Computed values

Ag9NiSn3 in P31m by GGA-PBE -> magnetic moment 0.0 μB/atom
CHf2N in R-3m, -0.5% biaxial strain parallel to (0001) by GGA-PBEsol -> lattice strain perpendicular to the (0001) planes 0.299 %
BrSbZn2 in P3m1, +1% uniaxial deformation along [1-100] by rev-vdW-DF2 -> density of electronic states g(E) within roughly 0.2 eV on either side of the Fermi level 0.154 states/eV per atom, average electron speed at the Fermi level 3.674 10⁵ m/s
Se3W in Pm-3m by PET-OMAD-S (machine-learned potential) -> cell volume per atom 29 Å^3/atom
BiO3Ti in Pm-3m, under 2 GPa pressure by GGA-PBE -> density of electronic states g(E) within roughly 0.2 eV on either side of the Fermi level 0.475 states/eV per atom
Mg4O7Zn3 in Imm2, +2% biaxial strain parallel to (010) by GGA-PBE -> longest O bond length in the first coordination shell 2.232 Å, lattice strain perpendicular to the (010) planes -1.717 %
N2Na2Th in P-3, under 6 GPa pressure by r²SCAN -> a-axis lattice constant 6.502 Å, c-axis length 6.073 Å, density 6.857 g/cm^3, average nearest-neighbour interatomic distance 2.457 Å, average nearest-neighbor distance at the 2-coordinate Na site 2.450 Å
BaHfO6SrTi in Pmm2, -3% biaxial strain parallel to (001) by DFT-LDA (remark: without LO-TO splitting) -> highest optical phonon frequency at Γ 910 cm-1